Computed values

A15 Nb3Pt was studied in DFT-r2SCAN, where its average Bader volume of Nb equals 15.3 Å³ and its average Bader volume of Pt equals 23.3 Å³.